[r²SCAN] Sc17Ir6MoO36 (P1): G = 63 GPa, E-modulus = 171 GPa
[r2SCAN+U] perovskite sodium uranate(V): G = 58 GPa